1. LaLuO3 crystallized in a perovskite lattice, (001) film, 0% biaxial epitaxial strain, Pnma, apc ≤ bpc: PBEsol on r2SCAN+rVV10 geometries (remark: not checked against measurements) average Born effective charge of La along the a axis 4.30 e, ⟨Z*bb⟩ of La 3.81 e, ⟨Z*cc⟩ of La 4.30 e, average Born effective charge of Lu along the a axis 3.84 e, ⟨Z*bb⟩ of Lu 3.79 e, ⟨Z*cc⟩ of Lu 3.84 e
2. SrTiO3 (perovskite, 8 f.u. cell, 2 La in place of Sr, 2 Ga in place of Ti), one quasi-random cell, stress-free, space group Amm2, pseudocubic axes a ≤ b ≤ c: PBEsol on r2SCAN+rVV10 geometries (remark: not checked against measurements; its symmetry isn't settled) average Born effective charge of La along the a axis 4.29 e, ⟨Z*bb⟩ of La 4.11 e, ⟨Z*cc⟩ of La 4.11 e, average Born effective charge of Sr along the a axis 2.52 e, ⟨Z*bb⟩ of Sr 2.64 e, ⟨Z*cc⟩ of Sr 2.64 e
3. perovskite LaGaO3, stress-free, space group Pnma, pseudocubic axes a ≤ b ≤ c: PBEsol on r2SCAN+rVV10 geometries (remark: not checked against measurements) average Born effective charge of La along the a axis 4.14 e, ⟨Z*bb⟩ of La 4.41 e, ⟨Z*cc⟩ of La 4.41 e, average Born effective charge of Ga along the a axis 3.36 e, ⟨Z*bb⟩ of Ga 3.33 e, ⟨Z*cc⟩ of Ga 3.33 e
4. LaAlO3 crystallized in a perovskite lattice, (001)-oriented film under -2% biaxial strain, space group I4/mcm, pseudocubic setting with a ≤ b: PBEsol on r2SCAN+rVV10 geometries (remark: not checked against measurements) average Born effective charge of La along the a axis 4.37 e, ⟨Z*bb⟩ of La 4.37 e, ⟨Z*cc⟩ of La 4.63 e, average Born effective charge of Al along the a axis 2.90 e, ⟨Z*bb⟩ of Al 2.90 e, ⟨Z*cc⟩ of Al 2.91 e
5. LaScO3 crystallized in a perovskite lattice, (001)-oriented film under -1% biaxial strain, space group P21/m, pseudocubic setting with a ≤ b: PBEsol on r2SCAN+rVV10 geometries (remark: not checked against measurements) average Born effective charge of La along the a axis 4.30 e, ⟨Z*bb⟩ of La 3.98 e, ⟨Z*cc⟩ of La 4.33 e, average Born effective charge of Sc along the a axis 4.10 e, ⟨Z*bb⟩ of Sc 4.06 e, ⟨Z*cc⟩ of Sc 4.01 e
6. perovskite CaTiO3 with 2 La for Ca and 2 Ga for Ti in 8 formula units, one quasi-random cell, stress-free, space group Pm, pseudocubic axes a ≤ b ≤ c: PBEsol on r2SCAN+rVV10 geometries (remark: not checked against measurements) average Born effective charge of La along the a axis 4.24 e, ⟨Z*bb⟩ of La 4.23 e, ⟨Z*cc⟩ of La 3.89 e, average Born effective charge of Ca along the a axis 2.44 e, ⟨Z*bb⟩ of Ca 2.51 e, ⟨Z*cc⟩ of Ca 2.61 e
7. RP-phase Sr2TiO4 co-doped with 1 La and 1 Na at the Sr site per 4 f.u., lowest arrangement found, stress-free, space group Cm, the ideal Ruddlesden-Popper cell's axes a ≤ b: PBEsol on r2SCAN+rVV10 geometries (remark: not checked against measurements) average Born effective charge of La along the a axis 3.95 e, ⟨Z*bb⟩ of La 3.95 e, ⟨Z*cc⟩ of La 4.24 e, average Born effective charge of Na along the a axis 1.10 e, ⟨Z*bb⟩ of Na 1.10 e, ⟨Z*cc⟩ of Na 1.28 e
8. LaYbO3 crystallized in a perovskite lattice, Pnma, stress-free, axes apc ≤ bpc ≤ cpc: PBEsol on r2SCAN+rVV10 geometries (remark: not checked against measurements) average Born effective charge of La along the a axis 4.30 e, ⟨Z*bb⟩ of La 4.30 e, ⟨Z*cc⟩ of La 3.78 e, average Born effective charge of Yb along the a axis 3.88 e, ⟨Z*bb⟩ of Yb 3.88 e, ⟨Z*cc⟩ of Yb 3.82 e